Simulation summary

Q: What does r2SCAN meta-GGA give for chalcopyrite Ga0.5Al0.5P?
A: The unit-cell edge length a is 5.466 angstrom, the lattice parameter c is 10.94 angstrom, the mass density is 3.226 g/cc and the mean NN distance is 2.366 angstrom.

Task: estimate the HISS result for Lu2AgC (space group R-3m).
Answer: mean atomic volume 20 A^3/atom

Task: estimate the HSE06 hybrid DFT result for Ti3Bi (space group Pm-3n).
Answer: calculated Eg 0.0 eV
Experimentally, Ti3Bi (phase not stated) has a band gap of 0 eV (a metal, no gap).

Q: What does DFT (PBEsol) give for Cs2NaAlBr6 (space group Fm-3m)?
A: The ΔEf is -1.6 eV/atom.

Q: What does SevenNet-0 (machine-learned potential) give for LaSc2AlN4 (space group Pmmm) (remark: without LO-TO splitting)?
A: The top zone-centre optical mode is 651 1/cm.

Q: What does PBEsol on HSE06 bands with spin–orbit coupling give for ordered Rb0.5K0.5CaP (space group P4mm)?
A: The mean mobility of electrons over crystal directions at 300 K is 82.43 cm²/Vs, the 300 K electron mobility parallel to the basal plane is 86.00 cm²/Vs and the 300 K electron mobility along the crystallographic c-axis is 75.29 cm²/Vs.

Task: estimate the rVV10 result for AlSbSe3 (space group C2/m) (lattice parameters set to AlAsSe3 values).
Answer: lowest zone-centre optic mode frequency (negative when imaginary) 40.35 1/cm

Task: estimate the r2SCAN meta-GGA result for ScGa5N6 (space group Cm).
Answer: mass density 5.570 g/cc, mean NN distance 1.956 angstrom, unit-cell edge length a 5.583 angstrom, lattice constant b 9.694 angstrom, lattice parameter c 5.580 angstrom and lattice angle β of the conventional cell 109.5 degrees